DFT results

Crystal  Case  Theory  Remark  Result
In-Ga-Zn oxide (amorphous, 1:1:4 metal atomic ratio)  Zn atom (neighbours O at 1.97, 2.04, 2.06 and 2.37 Å; H at 1.78 Å; nearest metal Zn at 2.98 Å; 1.78 Å from the defect) at an O vacancy holding two H (charge +2; as one H on metal and a hydroxyl; the missing O was bonded to 2 In and 2 Zn; nearest metals In at 1.9 Å, Zn at 2.1 Å, Zn at 2.2 Å, Ga at 3.1 Å and In at 3.2 Å)  LAK on r2SCAN geometries  such values missed their lab check; a learned potential made the glass  quadrupole coupling C_Q of ⁶⁷Zn 8.4 MHz; field-gradient asymmetry η 0.80
a-In-Zn-O (cation ratio In:Zn = 1:5)  Zn atom (bonded to 3 O; to 4 O without the defect; 1.67 Å from the defect) at an O vacancy (charge 0; the missing O was bonded to 4 Zn; nearest metals Zn at 1.7 Å, Zn at 1.7 Å, Zn at 1.8 Å, Zn at 2.4 Å and Zn at 3.2 Å)  HSE06 on r2SCAN geometries  such values missed their lab check; a learned potential made the glass  quadrupole coupling C_Q of ⁶⁷Zn 13.8 MHz
amorphous InGaZnO4 quenched at 270 K/ps  Zn atom (bonded to 4 O; to 5 O without the defect; 1.73 Å from the defect) at an O vacancy with one H 4.0 Å away (charge -1; as H on metal; the missing O was bonded to 2 In and 1 Ga; the metals nearest to the vacant site are Zn at 1.7 Å, In at 2.0 Å, In at 2.5 Å, Zn at 3.0 Å and Ga at 3.5 Å)  LAK on r2SCAN geometries  such values missed their lab check; a learned potential made the glass; it may ionize in a larger cell; metals trap two of the electrons, and in HSE06 such forms are almost never as stable as charge +1  quadrupole coupling C_Q of ⁶⁷Zn -20.7 MHz
a-Ga-Zn-O (cation ratio Ga:Zn = 1:5)  Zn atom (bonded to 4 O at 1.88 to 2.05 Å), melt-quench model no. 6, without defects  HSE06 on r2SCAN geometries  such values missed their lab check; a learned potential made the glass  quadrupole coupling C_Q of ⁶⁷Zn 21.4 MHz